Relaxed structures from a DFT study of Pt on Ga's site in GaAs (F-43m)

They can include metastable forms and reference structures, such as a clean host or a free molecule. Learned potentials proposed many of the starting structures, and made any amorphous part.

A periodic cell (As128Ga127Pt, net moment 3 μB), relaxed in DD-r2SCAN (8.6% exact exchange):
256
Lattice="-11.3152 11.3152 11.3152 11.3152 -11.3152 11.3152 11.3152 11.3152 -11.3152" pbc="T T T"
Ga 11.316 8.489 -8.488
Ga 8.488 11.316 -8.488
As 7.072 7.073 -7.073
As 12.732 7.07 -7.07
As 9.901 9.901 -7.074
As 7.069 12.732 -7.07
Ga 5.658 5.658 -5.658
Ga 11.314 5.656 -5.656
Ga 8.487 8.487 -5.659
Ga 5.656 11.314 -5.656
As 7.073 4.244 -4.244
As 12.729 4.242 -4.242
As 4.244 7.073 -4.244
As 9.9 7.073 -4.243
As 7.072 9.901 -4.243
As 4.242 12.73 -4.242
Ga 5.658 2.83 -2.829
Ga 11.314 2.828 -2.828
Ga 16.974 2.828 -2.828
Ga 2.829 5.659 -2.829
Ga 8.486 5.658 -2.829
Ga 14.144 5.657 -2.828
Ga 5.657 8.487 -2.829
Ga 11.315 8.487 -2.829
Ga 2.828 11.315 -2.828
Ga 8.486 11.316 -2.829
Ga 5.657 14.144 -2.828
Ga 2.827 16.974 -2.828
As 1.407 1.408 -1.407
As 7.071 1.414 -1.414
As 12.73 1.414 -1.414
As 18.389 1.414 -1.414
As 4.245 4.245 -1.417
As 9.9 4.243 -1.414
As 15.558 4.243 -1.414
As 1.414 7.071 -1.414
As 7.072 7.073 -1.415
As 12.729 7.072 -1.414
As 4.243 9.901 -1.414
As 9.9 9.901 -1.415
As 1.414 12.73 -1.414
As 7.071 12.73 -1.414
As 4.242 15.559 -1.414
As 1.413 18.39 -1.414
Pt -0.001 0 0
Ga 5.654 0 0
Ga 11.315 0 0
Ga 16.975 0 0
Ga 2.826 2.827 -0.001
Ga 8.485 2.829 0
Ga 14.144 2.829 0.001
Ga -0.001 5.655 0
Ga 5.658 5.659 0.001
Ga 11.315 5.658 0
Ga 2.828 8.486 0
Ga 8.487 8.487 0.001
Ga -0.001 11.315 0
Ga 5.657 11.315 0
Ga 2.828 14.145 0.001
Ga -0.001 16.975 0
As 1.407 -1.408 1.408
As 7.071 -1.414 1.414
As 12.73 -1.414 1.414
As 18.389 -1.414 1.414
As -1.408 1.408 1.408
As 4.24 1.414 1.414
As 9.9 1.414 1.414
As 15.559 1.414 1.414
As 1.413 4.241 1.414
As 7.071 4.243 1.414
As 12.729 4.243 1.415
As -1.415 7.071 1.414
As 4.242 7.072 1.414
As 9.9 7.072 1.415
As 1.414 9.9 1.414
As 7.071 9.901 1.415
As -1.415 12.73 1.414
As 4.243 12.73 1.415
As 1.414 15.559 1.414
As -1.414 18.39 1.414
Ga 5.658 -2.83 2.83
Ga 11.314 -2.828 2.828
Ga 16.974 -2.828 2.828
Ga 2.826 -0.001 2.827
Ga 8.485 -0.001 2.829
Ga 14.144 0.001 2.829
Ga -0.002 2.827 2.827
Ga 5.656 2.828 2.828
Ga 11.315 2.828 2.828
Ga 16.971 2.83 2.83
Ga -2.83 5.659 2.83
Ga 2.827 5.656 2.828
Ga 8.486 5.657 2.828
Ga 14.143 5.658 2.829
Ga -0.001 8.486 2.829
Ga 5.657 8.486 2.828
Ga 11.314 8.487 2.83
Ga -2.829 11.315 2.828
Ga 2.828 11.316 2.828
Ga 8.486 11.315 2.83
Ga 0 14.145 2.829
Ga 5.657 14.143 2.829
Ga -2.828 16.974 2.828
Ga 2.829 16.972 2.83
As 7.073 -4.244 4.244
As 12.729 -4.242 4.243
As 4.245 -1.417 4.246
As 9.9 -1.414 4.243
As 15.558 -1.414 4.243
As 1.413 1.414 4.241
As 7.071 1.414 4.243
As 12.729 1.414 4.243
As -1.417 4.245 4.246
As 4.242 4.242 4.243
As 9.9 4.242 4.243
As 15.557 4.244 4.244
As -4.245 7.073 4.244
As 1.414 7.072 4.243
As 7.07 7.071 4.242
As 12.729 7.073 4.244
As -1.415 9.901 4.243
As 4.242 9.9 4.243
As 9.9 9.901 4.244
As -4.243 12.73 4.243
As 1.414 12.73 4.243
As 7.072 12.729 4.244
As -1.415 15.559 4.243
As 4.244 15.557 4.244
Ga 5.658 -5.658 5.659
Ga 11.314 -5.656 5.657
Ga 2.829 -2.83 5.659
Ga 8.486 -2.829 5.658
Ga 14.144 -2.828 5.657
Ga -0.001 0 5.655
Ga 5.658 0.001 5.659
Ga 11.315 0 5.658
Ga -2.83 2.83 5.659
Ga 2.827 2.828 5.656
Ga 8.486 2.828 5.657
Ga 14.143 2.829 5.658
Ga -5.659 5.658 5.659
Ga 0 5.659 5.659
Ga 5.656 5.657 5.657
Ga 11.315 5.656 5.657
Ga -2.829 8.487 5.658
Ga 2.828 8.486 5.657
Ga 8.485 8.485 5.657
Ga -5.657 11.314 5.657
Ga -0.001 11.315 5.658
Ga 5.656 11.316 5.657
Ga -2.829 14.144 5.657
Ga 2.828 14.143 5.658
As 7.072 -7.073 7.073
As 12.732 -7.07 7.07
As 4.244 -4.244 7.073
As 9.9 -4.244 7.073
As 1.414 -1.414 7.071
As 7.072 -1.415 7.073
As 12.729 -1.414 7.072
As -1.415 1.414 7.071
As 4.242 1.414 7.072
As 9.9 1.414 7.072
As -4.245 4.244 7.073
As 1.414 4.243 7.072
As 7.07 4.242 7.071
As 12.729 4.244 7.073
As -7.073 7.073 7.073
As -1.415 7.073 7.073
As 4.242 7.071 7.071
As 9.898 7.07 7.07
As -4.244 9.901 7.073
As 1.414 9.901 7.072
As 7.069 9.898 7.07
As -7.07 12.732 7.07
As -1.415 12.73 7.072
As 4.243 12.729 7.073
Ga 11.316 -8.489 8.489
Ga 8.487 -5.659 8.488
Ga 5.657 -2.829 8.487
Ga 11.315 -2.829 8.487
Ga 2.828 -0.001 8.486
Ga 8.487 0 8.487
Ga -0.001 2.829 8.486
Ga 5.657 2.828 8.486
Ga 11.314 2.829 8.487
Ga -2.829 5.658 8.487
Ga 2.828 5.657 8.486
Ga 8.485 5.657 8.486
Ga -5.66 8.487 8.488
Ga 0 8.487 8.487
Ga 5.656 8.485 8.486
Ga 11.313 8.489 8.489
Ga -8.489 11.316 8.489
Ga -2.83 11.316 8.487
Ga 2.829 11.315 8.487
Ga 8.488 11.314 8.489
As 9.901 -7.075 9.902
As 7.072 -4.244 9.901
As 4.243 -1.414 9.901
As 9.9 -1.415 9.901
As 1.414 1.414 9.9
As 7.071 1.414 9.901
As -1.415 4.243 9.901
As 4.242 4.242 9.901
As 9.9 4.244 9.901
As -4.244 7.073 9.901
As 1.414 7.072 9.901
As 7.069 7.07 9.898
As -7.075 9.901 9.902
As -1.416 9.901 9.901
As 4.243 9.901 9.901
As 9.907 9.908 9.908
Ga 8.488 -8.489 11.317
Ga 5.656 -5.656 11.315
Ga 2.828 -2.828 11.315
Ga 8.486 -2.829 11.316
Ga -0.001 0 11.315
Ga 5.657 0 11.315
Ga -2.829 2.828 11.315
Ga 2.828 2.828 11.316
Ga 8.486 2.829 11.315
Ga -5.657 5.656 11.315
Ga -0.001 5.658 11.315
Ga 5.656 5.656 11.316
Ga -8.489 8.489 11.317
Ga -2.83 8.487 11.316
Ga 2.829 8.487 11.315
Ga 8.488 8.489 11.314
As 7.069 -7.07 12.732
As 4.242 -4.242 12.73
As 1.414 -1.414 12.73
As 7.071 -1.414 12.73
As -1.415 1.414 12.73
As 4.243 1.414 12.73
As -4.243 4.242 12.73
As 1.414 4.243 12.73
As 7.072 4.244 12.73
As -7.07 7.07 12.732
As -1.415 7.072 12.73
As 4.243 7.073 12.73
Ga 5.657 -2.828 14.144
Ga 2.828 0.001 14.145
Ga 0 2.829 14.145
Ga 5.657 2.829 14.144
Ga -2.829 5.657 14.144
Ga 2.828 5.658 14.144
As 4.242 -1.414 15.559
As 1.414 1.414 15.559
As -1.415 4.243 15.559
As 4.244 4.244 15.557
Ga 2.827 -2.828 16.974
Ga -0.001 0 16.976
Ga -2.828 2.828 16.974
Ga 2.829 2.83 16.972
As 1.413 -1.414 18.39
As -1.414 1.414 18.39

A periodic cell (As128Ga127Pt, charge -1, net moment 2 μB), relaxed in DD-r2SCAN (8.6% exact exchange):
256
Lattice="-11.3152 11.3152 11.3152 11.3152 -11.3152 11.3152 11.3152 11.3152 -11.3152" pbc="T T T"
As 12.67 9.826 -9.825
Ga 8.528 11.328 -8.512
Ga 11.327 8.421 -8.421
As 7.075 7.073 -7.073
As 9.901 9.889 -7.069
As 7.085 12.725 -7.079
As 12.74 7.019 -7.019
Ga 5.66 5.662 -5.662
Ga 8.488 8.49 -5.655
Ga 5.665 11.321 -5.663
Ga 11.313 11.311 -5.664
Ga 11.317 5.625 -5.625
Ga 14.149 8.477 -5.648
As 7.072 4.245 -4.245
As 12.733 4.219 -4.218
As 4.248 7.082 -4.249
As 9.9 7.067 -4.238
As 7.072 9.904 -4.241
As 12.729 9.899 -4.242
As 4.244 12.73 -4.245
Ga 5.651 2.834 -2.833
Ga 11.312 2.814 -2.814
Ga 16.985 2.821 -2.821
Ga 14.148 5.65 -2.82
Ga 8.485 5.658 -2.826
Ga 5.658 8.492 -2.829
Ga 11.316 8.484 -2.829
Ga 8.487 11.318 -2.83
Ga 5.654 14.147 -2.828
As 7.056 1.412 -1.412
As 12.733 1.407 -1.407
As 18.406 1.414 -1.414
As 9.895 4.238 -1.41
As 15.565 4.238 -1.409
As 4.244 4.253 -1.42
As 7.072 7.076 -1.414
As 12.729 7.068 -1.412
As 4.24 9.902 -1.413
As 9.902 9.902 -1.414
As 7.07 12.73 -1.414
As 4.239 15.56 -1.414
As 1.409 18.394 -1.408
Pt 0.175 0 0
Ga 5.626 0 0.001
Ga 11.311 0 0
Ga 16.994 0 0
Ga 2.793 2.821 -0.043
Ga 8.473 2.825 0
Ga 14.15 2.825 0.005
Ga 5.655 5.661 -0.005
Ga 11.312 5.654 0.002
Ga 2.826 8.485 0
Ga 8.487 8.488 0
Ga 14.143 8.484 0.002
Ga 0.001 11.315 0.001
Ga 5.656 11.315 0
Ga 2.826 14.146 0.001
Ga -0.003 16.98 0.005
Ga 5.654 16.97 0.006
Ga 2.793 19.809 0.044
As 7.056 -1.412 1.413
As 12.733 -1.407 1.408
As 18.406 -1.414 1.415
As -1.354 1.355 1.356
As 4.195 1.402 1.403
As 9.894 1.414 1.414
As 15.569 1.414 1.414
As 1.409 4.236 1.408
As 7.056 4.236 1.415
As 12.73 4.241 1.416
As -1.415 7.07 1.416
As 4.239 7.07 1.415
As 9.896 7.068 1.416
As 1.412 9.9 1.418
As 7.07 9.9 1.415
As 12.727 9.898 1.416
As -1.414 12.73 1.414
As 4.24 12.729 1.414
As 1.414 15.558 1.417
As 7.072 15.555 1.415
As -1.414 18.384 1.426
As 4.244 18.378 1.421
Ga 5.651 -2.834 2.835
Ga 11.312 -2.814 2.815
Ga 16.985 -2.821 2.822
Ga 2.793 -0.044 2.822
Ga 8.473 0 2.826
Ga 14.15 0.004 2.826
Ga -0.015 2.801 2.801
Ga 5.623 2.812 2.812
Ga 11.311 2.828 2.829
Ga 16.985 2.829 2.83
Ga 2.818 5.65 2.821
Ga -2.83 5.653 2.831
Ga 8.476 5.651 2.827
Ga 14.143 5.657 2.831
Ga -0.005 8.484 2.832
Ga 5.654 8.484 2.829
Ga 11.31 8.484 2.832
Ga -2.828 11.316 2.828
Ga 2.828 11.314 2.832
Ga 8.487 11.312 2.831
Ga 0.001 14.144 2.832
Ga 5.658 14.139 2.83
Ga -2.827 16.971 2.826
Ga 2.833 16.964 2.839
As 7.072 -4.245 4.246
As 12.733 -4.219 4.22
As 9.895 -1.41 4.239
As 15.565 -1.41 4.239
As 1.409 1.408 4.236
As 7.056 1.415 4.237
As 12.73 1.415 4.241
As -1.412 4.236 4.237
As 4.234 4.24 4.24
As 9.897 4.243 4.244
As 15.561 4.242 4.243
As -4.246 7.072 4.245
As 1.413 7.071 4.244
As 7.07 7.07 4.244
As 12.728 7.072 4.245
As -1.42 9.9 4.248
As 4.244 9.9 4.246
As 9.9 9.9 4.246
As 1.413 12.727 4.248
As 7.072 12.727 4.242
As 4.247 15.548 4.25
As -1.415 15.554 4.248
As 4.244 -1.42 4.253
Ga 11.317 -5.625 5.626
Ga 5.66 -5.662 5.663
Ga 8.485 -2.827 5.658
Ga 14.148 -2.82 5.65
Ga 5.655 -0.006 5.661
Ga 11.312 0.001 5.654
Ga -2.83 2.831 5.654
Ga 2.818 2.821 5.65
Ga 8.476 2.827 5.651
Ga 14.143 2.831 5.658
Ga -5.663 5.662 5.663
Ga -0.005 5.654 5.654
Ga 5.652 5.653 5.653
Ga 11.31 5.661 5.662
Ga -2.839 8.488 5.665
Ga 2.828 8.484 5.658
Ga 8.485 8.485 5.662
Ga 14.133 8.494 5.666
Ga -0.003 11.314 5.662
Ga 5.665 11.31 5.664
Ga -2.831 14.142 5.658
Ga 2.832 14.135 5.666
As 12.74 -7.019 7.02
As 7.075 -7.074 7.074
As 4.247 -4.25 7.083
As 9.9 -4.239 7.068
As 7.072 -1.414 7.077
As 12.728 -1.412 7.069
As -1.415 1.415 7.071
As 4.239 1.415 7.071
As 9.896 1.415 7.068
As -4.246 4.245 7.072
As 1.413 4.243 7.071
As 7.069 4.243 7.071
As 12.728 4.245 7.072
As -1.418 7.072 7.073
As 4.246 7.073 7.073
As 9.903 7.079 7.079
As 15.549 7.075 7.076
As -4.259 9.9 7.08
As 1.414 9.9 7.075
As 7.085 9.905 7.08
As -1.42 12.726 7.078
As 4.25 12.725 7.077
Ga 11.327 -8.421 8.422
Ga 8.488 -5.656 8.49
Ga 14.149 -5.648 8.477
Ga 5.658 -2.83 8.492
Ga 11.316 -2.829 8.485
Ga 2.826 0 8.485
Ga 8.487 -0.001 8.488
Ga 14.143 0.002 8.484
Ga -0.005 2.832 8.485
Ga 5.654 2.828 8.484
Ga 11.31 2.831 8.484
Ga -2.839 5.665 8.489
Ga 2.828 5.658 8.485
Ga 8.485 5.662 8.485
Ga 14.133 5.665 8.495
Ga -5.692 8.503 8.504
Ga -0.004 8.487 8.488
Ga 5.67 8.486 8.486
Ga 11.3 8.514 8.514
Ga -2.842 11.315 8.49
Ga 2.834 11.311 8.49
Ga 8.528 11.302 8.513
As 12.671 -9.825 9.826
As 9.901 -7.069 9.89
As 7.072 -4.242 9.904
As 12.729 -4.243 9.899
As 4.24 -1.414 9.902
As 9.902 -1.415 9.902
As 1.412 1.417 9.9
As 7.07 1.414 9.901
As 12.727 1.415 9.899
As -1.42 4.248 9.901
As 4.244 4.246 9.901
As 9.9 4.245 9.901
As -4.259 7.079 9.901
As 1.414 7.074 9.9
As 7.085 7.079 9.906
As -7.121 9.913 9.913
As -1.422 9.901 9.902
As 4.253 9.901 9.902
As 9.962 9.959 9.96
Ga 8.528 -8.513 11.329
Ga 5.665 -5.664 11.321
Ga 11.313 -5.664 11.311
Ga 8.487 -2.83 11.319
Ga 0.001 0 11.316
Ga 5.656 0 11.316
Ga -2.828 2.828 11.316
Ga 2.828 2.831 11.314
Ga 8.487 2.83 11.312
Ga -0.003 5.662 11.314
Ga 5.665 5.663 11.31
Ga -2.842 8.49 11.316
Ga 2.834 8.49 11.311
Ga 8.527 8.513 11.302
As 7.086 -7.08 12.726
As 4.244 -4.246 12.731
As 7.07 -1.414 12.731
As -1.414 1.414 12.731
As 4.24 1.414 12.729
As 1.413 4.247 12.728
As 7.072 4.241 12.727
As -1.42 7.077 12.726
As 4.25 7.077 12.725
Ga 5.654 -2.829 14.147
Ga 2.826 0 14.146
Ga 0.001 2.831 14.145
Ga 5.658 2.83 14.139
Ga -2.831 5.658 14.143
Ga 2.832 5.665 14.136
As 4.247 4.249 15.549
As 4.239 -1.415 15.561
As 1.414 1.417 15.559
As 7.072 1.414 15.555
As -1.415 4.248 15.555
Ga -0.003 0.004 16.98
Ga 5.655 0.006 16.97
Ga -2.827 2.825 16.971
Ga 2.833 2.839 16.964
As 1.409 -1.408 18.395
As -1.414 1.426 18.385
As 4.244 1.42 18.378
Ga 2.793 0.044 19.809

A periodic cell (As128Ga127Pt, charge +1), relaxed in r2SCAN:
256
Lattice="-11.3358 11.3358 11.3358 11.3358 -11.3358 11.3358 11.3358 11.3358 -11.3358" pbc="T T T"
Ga 8.576 11.336 -8.577
As 9.935 9.912 -7.111
As 7.131 12.753 -7.132
Ga 5.665 5.666 -5.665
Ga 8.507 8.499 -5.682
Ga 14.16 8.501 -5.677
Ga 5.699 11.331 -5.699
As 4.257 7.098 -4.257
As 9.918 7.082 -4.257
As 7.098 9.921 -4.263
As 12.747 9.919 -4.26
As 4.274 12.746 -4.274
As 7.078 4.248 -4.246
As 4.248 18.412 -4.248
Ga 2.85 16.961 -2.85
Ga 5.658 2.835 -2.824
Ga 11.333 2.83 -2.826
Ga 17.017 2.837 -2.828
Ga 2.836 5.694 -2.836
Ga 8.499 5.668 -2.834
Ga 14.169 5.668 -2.836
Ga 5.676 8.51 -2.84
Ga 11.336 8.499 -2.838
Ga 2.848 11.334 -2.848
Ga 8.511 11.335 -2.84
Ga 5.682 14.156 -2.843
As 7.075 1.417 -1.411
As 12.756 1.418 -1.412
As 18.447 1.424 -1.4
As 4.259 4.282 -1.423
As 9.916 4.252 -1.416
As 15.592 4.254 -1.417
As 1.421 7.111 -1.421
As 7.091 7.095 -1.42
As 12.752 7.084 -1.419
As 4.262 9.926 -1.422
As 9.923 9.918 -1.42
As 1.424 12.744 -1.424
As 7.096 12.748 -1.42
As 4.263 15.563 -1.42
As 1.426 18.358 -1.427
As 1.341 1.507 -1.34
Ga 5.653 0 0
Ga 11.335 0 0
Ga 17.018 0 0
Ga 8.497 2.837 0
Ga 14.174 2.837 0.001
Ga 2.838 2.904 0.02
Ga 0 5.711 0
Ga 5.677 5.688 0.007
Ga 11.335 5.668 0
Ga 2.841 8.519 0
Ga 8.509 8.506 0.003
Ga 14.162 8.506 -0.002
Ga 0 11.336 0
Ga 5.679 11.336 0
Ga 2.841 14.153 0
Ga -0.001 16.96 0
Ga 5.676 16.984 -0.007
Ga 2.837 19.768 -0.02
As -1.34 1.508 1.342
As 1.34 21.166 1.341
As 4.224 1.424 1.401
As 9.915 1.417 1.412
As 15.596 1.417 1.412
As 1.427 4.314 1.428
As 7.078 4.254 1.417
As 12.754 4.252 1.417
As -1.422 7.111 1.422
As 4.263 7.109 1.421
As 9.919 7.084 1.419
As 1.424 9.928 1.425
As 7.096 9.924 1.421
As 12.747 9.918 1.421
As -1.425 12.744 1.425
As 4.262 12.745 1.423
As 1.421 15.561 1.422
As 7.091 15.577 1.421
As -1.428 18.358 1.427
As 4.258 18.39 1.424
Ga 2.759 0 2.759
Ga 8.495 0.001 2.824
Ga 14.176 -0.001 2.824
Ga 5.654 2.837 2.829
Ga 11.338 2.83 2.827
Ga 17.013 2.835 2.825
Ga 0.019 2.905 2.839
Ga -2.837 5.694 2.837
Ga 8.501 5.668 2.836
Ga 14.172 5.668 2.834
Ga 0 8.519 2.842
Ga 5.682 8.516 2.844
Ga 11.335 8.499 2.839
Ga -2.849 11.334 2.849
Ga 2.848 11.337 2.849
Ga 8.511 11.337 2.841
Ga -0.001 14.153 2.842
Ga 5.676 14.162 2.841
Ga 2.836 16.978 2.837
Ga -0.021 19.768 2.838
Ga 2.85 5.711 2.851
Ga -2.851 16.961 2.851
As 7.077 -4.248 4.247
As 12.756 -4.241 4.245
As 4.203 -1.417 4.204
As 9.915 -1.412 4.24
As 15.599 -1.415 4.237
As 1.4 1.424 4.225
As 7.072 1.415 4.237
As 12.756 1.412 4.24
As 9.915 4.241 4.244
As 15.593 4.248 4.247
As 4.248 4.26 4.248
As -4.249 18.412 4.248
As -1.424 4.282 4.26
As -4.258 7.099 4.258
As 1.42 7.109 4.263
As 7.089 7.088 4.258
As 12.752 7.082 4.257
As -1.423 9.926 4.262
As 4.274 9.925 4.275
As 9.924 9.919 4.261
As -4.275 12.746 4.275
As 1.422 12.745 4.262
As 7.098 12.751 4.264
As -1.421 15.563 4.263
As 4.257 15.573 4.258
As 1.423 18.39 4.259
Ga 5.636 0.005 5.636
Ga 5.665 -5.666 5.666
Ga 11.328 -5.648 5.66
Ga 8.492 -2.82 5.654
Ga 14.176 -2.826 5.659
Ga 0 0 5.653
Ga 11.335 0 5.657
Ga -2.825 2.835 5.659
Ga 2.828 2.837 5.654
Ga 8.495 2.826 5.659
Ga 14.179 2.82 5.654
Ga 11.342 5.647 5.659
Ga -5.666 5.666 5.666
Ga 0.007 5.688 5.677
Ga 5.67 5.67 5.671
Ga -2.841 8.51 5.677
Ga 2.843 8.516 5.682
Ga 8.511 8.501 5.678
Ga 14.164 8.499 5.682
Ga -5.7 11.331 5.7
Ga 0 11.336 5.68
Ga 5.699 11.34 5.7
Ga -2.844 14.156 5.682
Ga 2.84 14.162 5.677
Ga -0.007 16.984 5.677
As 7.087 -7.076 7.088
As 12.759 -7.054 7.078
As 4.246 -4.248 7.078
As 9.915 -4.227 7.073
As 7.061 -1.411 7.062
As 12.758 -1.409 7.074
As -1.412 1.417 7.076
As 4.236 1.415 7.072
As 9.913 1.409 7.074
As -4.247 4.248 7.078
As 7.078 4.237 7.078
As 12.756 4.227 7.073
As 1.416 4.254 7.079
As -1.421 7.095 7.092
As 4.257 7.088 7.09
As 9.912 7.053 7.077
As -4.264 9.921 7.099
As 1.42 9.924 7.097
As 7.131 9.919 7.132
As 12.736 9.912 7.112
As -1.421 12.748 7.097
As -7.132 12.753 7.132
As 4.263 12.751 7.099
As 1.42 15.577 7.092
Ga 11.316 -8.432 8.498
Ga 8.485 -5.625 8.486
Ga 5.653 -2.82 8.493
Ga 11.335 -2.817 8.494
Ga 2.824 0.001 8.496
Ga 8.487 0.002 8.487
Ga -0.001 2.837 8.497
Ga 5.659 2.826 8.496
Ga 11.336 2.817 8.494
Ga 8.499 5.641 8.499
Ga -2.834 5.668 8.5
Ga 2.836 5.668 8.502
Ga 11.355 8.431 8.497
Ga -5.682 8.499 8.508
Ga 0.002 8.506 8.51
Ga 5.677 8.501 8.511
Ga -2.841 11.335 8.512
Ga 2.84 11.337 8.512
Ga -8.577 11.336 8.577
Ga 8.576 11.335 8.577
As 9.908 -7.022 9.909
As 7.072 -4.227 9.916
As 4.239 -1.412 9.916
As 9.911 -1.408 9.912
As 1.411 1.417 9.916
As 7.073 1.409 9.914
As 4.243 4.241 9.916
As 9.914 4.225 9.915
As -1.417 4.252 9.917
As -4.257 7.082 9.919
As 1.419 7.084 9.92
As 7.076 7.053 9.912
As -7.112 9.912 9.935
As -1.421 9.918 9.924
As 4.26 9.919 9.925
As 9.994 9.827 9.995
Pt 11.334 -11.336 11.335
Ga 8.497 -8.432 11.316
Ga 5.659 -5.648 11.329
Ga 8.494 -2.817 11.336
Ga 0 0 11.336
Ga 5.656 0 11.336
Ga -2.827 2.83 11.334
Ga 2.826 2.83 11.338
Ga 8.494 2.817 11.336
Ga 5.658 5.648 11.343
Ga 0 5.668 11.336
Ga -2.839 8.499 11.337
Ga 2.838 8.499 11.336
Ga 8.497 8.431 11.356
As -4.261 9.919 12.748
As 1.42 9.918 12.748
As 7.111 9.912 12.737
As 7.077 -7.054 12.76
As 4.244 -4.241 12.757
As 7.073 -1.409 12.758
As -1.412 1.418 12.757
As 4.239 1.412 12.756
As 7.072 4.227 12.756
As 1.416 4.252 12.755
As -1.419 7.084 12.753
As 4.257 7.082 12.753
Ga 5.659 -2.826 14.176
Ga 2.823 -0.001 14.177
Ga 0 2.837 14.175
Ga 5.653 2.82 14.18
Ga -2.837 5.668 14.17
Ga 2.834 5.668 14.172
Ga -5.678 8.501 14.161
Ga -0.003 8.506 14.163
Ga 5.681 8.499 14.164
As 4.236 -1.415 15.6
As 1.411 1.417 15.597
As 4.246 4.248 15.594
As -1.417 4.253 15.593
Ga 0 0 17.019
Ga -2.829 2.837 17.018
Ga 2.824 2.835 17.014
As -1.401 1.424 18.448
